Simulation summary

Ga8Sb5As3 (I-4m2) by OFR2 → energy of mixing from GaAs and GaSb in the F-43m structure 32.82 meV/atom